thermal ALD of ZrSi2 on Si-terminated ZrSi2(021) (axes c < a < b) from Zr(N(CH3)2)3Cp, then Si2H6, doses: 10 Pa for 2 s then 100 Pa for 10 s, with 5 s purges; a mean-field microkinetic model on RPBE//rev-vdW-DF2 (worse than guessing on published processes) (remark: this model missed its lab check; the model has no sink for the precursor's carbon, so any that stays limits growth; no growth of ZrSi2; that may be false, as this functional puts deposition too far uphill); net Si gain per ALD cycle at a substrate temperature of 400 °C: 0.025 atoms/nm²; net Zr gain per ALD cycle at a substrate temperature of 400 °C: 0.00 atoms/nm²
Ti5Si3 film grown by thermal ALD from sequential TiI4 and SiH2Cl2 exposures, in that order, on Si/Ti-terminated Ti5Si3(0001), doses: 10 Pa for 2 s then 100 Pa for 10 s, with 5 s purges; a mean-field microkinetic model on rev-vdW-DF2 (worse than guessing on published processes) (remark: this model missed its lab check; some by-products' volatility is assumed; etching; that may be false, as this functional puts deposition too far uphill; the amount may depend on the film's assumed reach); net Si gain per ALD cycle at a substrate temperature of 300 °C: -5.6 atoms/nm²; net Ti gain per ALD cycle at a substrate temperature of 300 °C: -9.4 atoms/nm²; net Si gain per ALD cycle at a substrate temperature of 400 °C: -5.6 atoms/nm²; net Ti gain per ALD cycle at a substrate temperature of 400 °C: -9.4 atoms/nm²
thermal ALD of WSi2 on Si-terminated tetragonal WSi2(112) from W((CH3)3CN)2(N(CH3)2)2, then SiH3CH3, doses: 10 Pa for 2 s then 100 Pa for 10 s, with 5 s purges; a mean-field microkinetic model on optB88-vdW//rev-vdW-DF2 (worse than guessing on published processes) (remark: this model missed its lab check; growth from the precursor alone may be false; the model has no sink for the precursor's carbon, so any that stays limits growth; saturation is unsure, as dense layers rebuild the surface; no growth of WSi2, with solid Si3N4 favoured; that may be false, as this functional puts deposition too far uphill); net Si gain per ALD cycle at a substrate temperature of 400 °C: 0.0058 atoms/nm²
thermal ALD of TiSi2 on Si/Ti-terminated C54-TiSi2(131) (axes a < b < c) from TiCl4, then Si2H6, doses: 10 Pa for 2 s then 100 Pa for 10 s, with 5 s purges; a mean-field microkinetic model on rev-vdW-DF2 (worse than guessing on published processes) (remark: this model missed its lab check; some by-products' volatility is assumed; whether it grows is reversed if a metal atom can join or leave the film with one halogen; saturation is unsure, as dense layers rebuild the surface; no growth of TiSi2; that may be false, as this functional puts deposition too far uphill); net Si gain per ALD cycle at a substrate temperature of 400 °C: 0.12 atoms/nm²; net Ti gain per ALD cycle at a substrate temperature of 400 °C: 0.060 atoms/nm²